HSE06-D3(BJ)//r²SCAN+rVV10 run on amorphous MoO3 with 4.1 OH per nm² (a model of molybdenum's native oxide), reaction O-H* + Ru(EtCp)2 → O-Ru(EtCp)* + EtCpH (Ru(EtCp)2 = bis(ethylcyclopentadienyl)ruthenium) at a full inhibitor layer of butanethiol (bound by BuSH + OH* → C4H9S* + H2O; 4.1 per nm²), less one molecule per cell,, 1.46 nm² cell (remark: not checked against measurements; one patch of a glass that a learned potential made; other bonds change too) finished: energy of the separated products relative to the separated reactants = 0.41 eV
transition-state theory on optB88-vdW//r²SCAN+rVV10 run on Ru (0001), bare, reaction [C6H5O3P]H* + Ru(EtCp)2 → [C6H5O3P]Ru(EtCp)* + EtCpH (Ru(EtCp)2 = bis(ethylcyclopentadienyl)ruthenium) at a full inhibitor layer of phenylphosphonic acid (bound by PhPO3H2 → PC6H6O3* + ½ H2; 1.9 per nm²), 1.57 nm² cell, gas at 10 Pa (remark: not checked against measurements; from a constrained structure, not a true saddle; with estimated vibrations) finished: activation energy for reaction out of the adsorbed state from the Arrhenius equation at 250 °C = 0.78 eV, common logarithm of the forward reaction rate coefficient (per second, from the adsorbed state) at 250 °C = 5.3, lg(k_rev/s⁻¹), T = 250 °C = 7.5, log10 of the forward rate per site in s⁻¹ at 250 °C, ignoring the reverse reaction = 2.1
r²SCAN+rVV10 run on fluorine-functionalized amorphous Al2O3 at a coverage of 7.2 F/nm², reaction HfCl4 → HfCl3* + Cl* at a full inhibitor layer of aniline (bound by aniline → aniline*; 0.9 per nm²), 1.11 nm² cell (remark: not checked against measurements; one patch of a glass that a learned potential made; the slab has a lower form) finished: apparent activation energy relative to the separated reactants = -1.21 eV, surface reaction barrier starting from the adsorbed state = 0.23 eV, transition-state energy difference between the inhibited and uninhibited surfaces (inhibited − uninhibited, each at its best site) = 0.20 eV
transition-state theory on HSE06-D3(BJ)//r²SCAN+rVV10 run on amorphous HfO2 with 6.7 OH/nm², reaction SiH3Cl → SiH3* + Cl*, 1.19 nm² cell, gas at 10 Pa (remark: r2SCAN+rVV10 missed its lab check on sticking probabilities; a lower path may exist; an adduct forms first, over the path's highest saddle; one patch of a glass that a learned potential made; other bonds change too; the product can fall back, so it assumes a further step that takes 1 s) finished: common logarithm of the net per-site reaction rate in s⁻¹ at 150 °C, competition from other reactions ignored = 4.4, common logarithm of the net per-site reaction rate in s⁻¹ at 250 °C, competition from other reactions ignored = 2.2, common logarithm of the net per-site reaction rate in s⁻¹ at 350 °C, competition from other reactions ignored = -0.2, common logarithm of the net per-site reaction rate in s⁻¹ at 450 °C, competition from other reactions ignored = -1.9
r²SCAN+rVV10 run on bare Cu(111), H2O adsorbed on a full inhibitor layer of butanoic acid (bound by nPrCOOH → C4H7O2* + ½ H2; 6.1 per nm²), 1.48 nm² cell (remark: includes a rearrangement of the surface) finished: nearest-neighbor distance from the molecule's O to surface Cu = 2.05 Å, nearest-neighbor distance from the molecule's H to surface O = 1.72 Å, net Bader charge on the adsorbed molecule = 0.05 e
r²SCAN+rVV10 run on Mo (110), bare, reaction ZnEt2 → C4H9Zn* + H* (by C-H scission; ZnEt2 = diethylzinc) at a full inhibitor layer of butanethiol (bound by BuSH → C4H9S* + ½ H2; 5.9 per nm²), 1.54 nm² cell (remark: not checked against measurements; other bonds change too; the inhibitors move aside, over an unknown barrier) finished: reaction energy from the separated reactants to the adsorbed products = 0.13 eV
r²SCAN+rVV10 run on amorphous SiO2 with 4.1 OH per nm², reaction O-H* + Cu(dmap)2 → O-Cu(dmap)* + Hdmap (Cu(dmap)2 = bis(1-dimethylamino-2-propoxo)copper) at a full inhibitor layer of (dimethylamino)trimethylsilane (bound by SiMe3(NMe2) + H* → SiC3H9* + C2H7N; 2.8 per nm²), 1.45 nm² cell (remark: one patch of a glass that a learned potential made; the slab has a lower form) finished: shorter of the two H-O distances involved in the reaction at the transition state = 1.08 Å, max of the two reacting H-O distances at the TS = 1.42 Å, shorter of the two Cu-O distances involved in the reaction at the transition state = 1.93 Å, max of the two reacting Cu-O distances at the TS = 2.33 Å, Cu–N distance between the reacting atoms in the transition state = 3.45 Å
optB88-vdW//r²SCAN+rVV10 run on clean TiN(100) surface, reaction [CH3O]* + Mo(cht)(CO)3 → [CH3O]Mo(cht)(CO)2* + CO (Mo(cht)(CO)3 = tricarbonyl(cycloheptatriene)molybdenum) at a full inhibitor layer of trimethoxy(propyl)silane (bound by Si(nPr)(OMe)3 → SiC5H13O2* + CH3O*; 1.7 per nm²), less one molecule per cell,, 1.78 nm² cell (remark: not checked against measurements; a spectator ligand has slipped on or left its metal; an unconfirmed saddle) finished: apparent activation energy relative to the separated reactants = -0.64 eV, surface reaction barrier starting from the adsorbed state = 1.17 eV
transition-state theory on r²SCAN+rVV10 run on W (110), bare, reaction HfI4 → HfI3* + I* at a full inhibitor layer of aniline (bound by aniline → C6H6N* + ½ H2; 2.7 per nm²), less one molecule per cell,, 1.48 nm² cell, gas at 10 Pa (remark: not checked against measurements; with estimated vibrations) finished: activation energy for reaction out of the adsorbed state from the Arrhenius equation at 250 °C = 0.75 eV, log10 A (s⁻¹), reaction from the adsorbed state, 250 °C = 13.1, common logarithm of the forward reaction rate coefficient (per second, from the adsorbed state) at 250 °C = 5.9, log10 of the reaction probability at 250 °C = 0.0
RPBE//r²SCAN+rVV10 run on bare NiAl(110), reaction Hf(OtBu)4 → Hf(OtBu)3* + OtBu* (Hf(OtBu)4 = tetrakis(tert-butoxo)hafnium), 0.92 nm² cell (remark: r2SCAN+rVV10 missed its lab check on barriers; crowded by its periodic images; the saddle may be that of another motion) finished: surface reaction barrier starting from the adsorbed state = 1.16 eV, apparent activation energy relative to the separated reactants = 3.70 eV
HSE06-D3(BJ)//r²SCAN+rVV10 run on amorphous Si3N4 with 4.3×10¹⁴ cm⁻² NH2 and 4.3×10¹⁴ cm⁻² NH, reaction [C2H4S2]H* + Hf(NMe2)4 → [C2H4S2]Hf(NMe2)3* + HNMe2 (Hf(NMe2)4 = tetrakis(dimethylamido)hafnium) at a full inhibitor layer of 1,2-ethanedithiol (bound by ethanedithiol + NH2* → C2H5S2* + NH3; 3.4 per nm²), 1.16 nm² cell (remark: not checked against measurements; its edge-sharing tetrahedra may be unusually reactive; one patch of a glass that a learned potential made; the reference layer relaxed to a lower form; the slab has a lower form) finished: reaction energy from the separated reactants to the adsorbed products = -1.94 eV, energy of the separated products relative to the separated reactants = -1.21 eV
transition-state theory on optB88-vdW//r²SCAN+rVV10 run on w-CoO(0001) with a bridging OH density of 5.7 × 10¹⁴ cm⁻² (Co native oxide model), reaction Mo(PhEt)2 → C16H19Mo* + H* (by C-H scission; Mo(PhEt)2 = bis(ethylbenzene)molybdenum), 1.40 nm² cell, gas at 10 Pa (remark: r2SCAN+rVV10 missed its lab check on sticking probabilities; a lower path may exist; a spin crossing wasn't calculated; a structure isn't fully relaxed; the product can fall back, so it assumes a further step that takes 1 s; this method nearly closes the oxide's gap; with estimated vibrations) finished: common logarithm of the net per-site reaction rate in s⁻¹ at 150 °C, competition from other reactions ignored = -14.9, common logarithm of the net per-site reaction rate in s⁻¹ at 250 °C, competition from other reactions ignored = -14.7, common logarithm of the net per-site reaction rate in s⁻¹ at 350 °C, competition from other reactions ignored = -14.5, common logarithm of the net per-site reaction rate in s⁻¹ at 450 °C, competition from other reactions ignored = -14.4
r²SCAN+rVV10 run on amorphous WO3 with 4.1 OH per nm² (a model of tungsten's native oxide), carrying the product of O-H* + Mo(MeCp)(CO)2(NO) → O-Mo(CO)2(NO)* + MeCpH, reaction Mo(CO)2(NO)* + H2 → MoH(CO)2(NO)* + H* (with that H on an atom that held the fragment), 1.46 nm² cell (remark: not checked against measurements; a lower path may exist; includes a rearrangement of the surface; one patch of a glass that a learned potential made; the path was followed in a higher electronic state; the precursor's own reaction is doubtful) finished: surface reaction barrier starting from the adsorbed state = 1.53 eV
transition-state theory on optB88-vdW//r²SCAN+rVV10 run on Ir (111), bare, reaction MoO2Cl2 → MoO2Cl* + Cl* at a full inhibitor layer of aniline (bound by aniline → aniline*; 1.3 per nm²), less one molecule per cell,, 1.59 nm² cell, gas at 10 Pa (remark: not checked against measurements; an unconfirmed saddle; with estimated vibrations) finished: activation energy for reaction out of the adsorbed state from the Arrhenius equation at 400 °C = 0.53 eV, common logarithm of the forward reaction rate coefficient (per second, from the adsorbed state) at 400 °C = 9.2, lg(k_rev/s⁻¹), T = 400 °C = 7.9, log10 of the forward rate per site in s⁻¹ at 400 °C, ignoring the reverse reaction = 4.2
rev-vdW-DF2//r²SCAN+rVV10 run on amorphous InGaZnO4 with 6.9 OH/nm², reaction O-H* + Ru(tmm)(CO)3 → O-Ru(CO)3(tmm·H)* (Ru(tmm)(CO)3 = tricarbonyl(trimethylenemethane)ruthenium) at a full inhibitor layer of aniline (bound by aniline + OH* → C6H6N* + H2O; 4.3 per nm²), less one molecule per cell,, 1.16 nm² cell (remark: not checked against measurements; one patch of a glass that a learned potential made; the slab has a lower form) finished: apparent activation energy relative to the separated reactants = 1.49 eV, surface reaction barrier starting from the adsorbed state = 2.06 eV, transition-state energy difference between the inhibited and uninhibited surfaces (inhibited − uninhibited, each at its best site) = 1.10 eV
transition-state theory on r²SCAN+rVV10 (no better than guessing on published processes) run on clean (10-10) surface of ruthenium in comparison with amorphous SiO2 bearing 4.1 OH per square nanometer, initial uptake of MoOCl4 with no inhibitor, precursor at 10 Pa (remark: this method missed its lab check on sticking probabilities; first steps on ideal surfaces, not a film's selectivity; one patch of a glass that a learned potential made; the slab has a lower form; this approach missed its lab check on selectivity; uptake on Ru(10-10) may be too high) finished: log10 of the relative uptake rate on Ru(10-10) versus SiO2 at 250 °C = 1.2, log10 of the relative uptake rate on Ru(10-10) versus SiO2 at 400 °C = 1.8, log10 of the relative uptake rate on Ru(10-10) versus SiO2 at 550 °C = 2.3
rev-vdW-DF2//r²SCAN+rVV10 run on θ-TaN(0001) (full NH layer at the lattice positions of the next N), reaction N-H* + MoO2Cl2 → N-MoO2Cl* + HCl, 0.89 nm² cell (remark: not checked against measurements; a structure isn't fully relaxed; its electronic state is in doubt) finished: reaction energy from the separated reactants to the adsorbed products = -1.12 eV, energy of the separated products relative to the separated reactants = -0.83 eV, energy of desorption of the volatile product = 0.29 eV
r²SCAN+rVV10 run on bare C54-TiSi2(001), reaction Ru(PhEt)(Et-chd) → C16H21Ru* + H* (by C-H scission, with further changes of bonds; Ru(PhEt)(Et-chd) = (1-ethyl-1,4-cyclohexadiene)(ethylbenzene)ruthenium), 1.57 nm² cell (remark: crowded by its periodic images; other bonds change too; the slab has a lower form) finished: Bader atomic charge of the Ti atom taking part in the reaction, at the transition state = 1.38 e, Bader atomic charge of the C atom taking part in the reaction, at the transition state = -0.20 e, Bader atomic charge of the H atom taking part in the reaction, at the transition state = -0.34 e
transition-state theory on r²SCAN+rVV10 run on Co (0001), bare, tricarbonyl(cycloheptatriene)molybdenum adsorbed, 0.84 nm² cell finished: Arrhenius activation energy of molecular desorption at 250 °C = 2.87 eV, log10 of the attempt frequency for molecular desorption in s⁻¹ at 250 °C = 20.7, log10 of the rate constant for non-dissociative desorption in s⁻¹ at 150 °C = -13.6, log10 of the rate constant for non-dissociative desorption in s⁻¹ at 250 °C = -7.0, log10 of the rate constant for non-dissociative desorption in s⁻¹ at 350 °C = -2.6, log10 of the rate constant for non-dissociative desorption in s⁻¹ at 450 °C = 0.6
r²SCAN+rVV10 run on disordered RuO2 layer on Ru(0001), with 3.8 OH per nm² (a model of ruthenium's native oxide), reaction Ru(EtCp)2 → C14H17Ru* + H* (by C-H scission; Ru(EtCp)2 = bis(ethylcyclopentadienyl)ruthenium) at a full inhibitor layer of bis(dimethylamino)dimethylsilane (bound by SiMe2(NMe2)2 + H* → SiC4H12N* + C2H7N; 1.9 per nm²), less one molecule per cell,, 1.57 nm² cell (remark: not checked against measurements; an unconfirmed saddle; its electronic state is in doubt; one patch of a glass that a learned potential made) finished: surface reaction barrier starting from the adsorbed state = 1.13 eV
transition-state theory on r²SCAN+rVV10 run on Si(100)-(2×1), with one NH2 and one H on each dimer, and every NH2 on the same side of the row, reaction Si-H* + Hf(MeCp)2Me(OMe) → Si-Hf(MeCp)2(OMe)* + CH4 (Hf(MeCp)2Me(OMe) = methoxo(methyl)bis(methylcyclopentadienyl)hafnium), 1.18 nm² cell, gas at 10 Pa (remark: this method missed its lab check on sticking probabilities; crowded by its periodic images; with estimated vibrations) finished: log10 A (s⁻¹), reaction from the adsorbed state, 250 °C = 11.5, common logarithm of the forward reaction rate coefficient (per second, from the adsorbed state) at 250 °C = -2.9